r²SCAN+rVV10 predicts that I incorporated on the Se sublattice (I<sub>Se</sub>) in alpha-GeSe in Pnma, No. 62 (remark: this charge state isn't settled) has a Bader charge of the I atom (defect charge -1) of -0.40 e.